We ran BLYP on the (001) surface plane of AuSr2 (No. 58) (11.2 Å thick) and found that its electronic density of states near the Fermi level (within about 0.2 eV) is 0.610 states/eV per atom.
We ran r²SCAN+D4 on a Ba-for-Rb substitution (BaRb) in CuRbC2 (No. 131) (substitution level 1/8) and found that its substitution energy is -0.90 eV.
We ran r2SCAN on a Bi-for-Se substitution (BiSe) (next to 3 Cd and 1 Ga) in GaCd2AgS2Se2 (No. 8) (substitution level 1/8) (remark: doubtful: the moment doesn't fit the electron count, so bands are partly filled on this k-mesh) and found that its total magnetization of the cell is 0.777 μ_B and its maximum local spin moment is 0.207 μ_B.
We ran r²SCAN+D3(BJ) on TaHfS2Se2 (No. 12) and found that its mean layer spacing is 6.149 angstrom.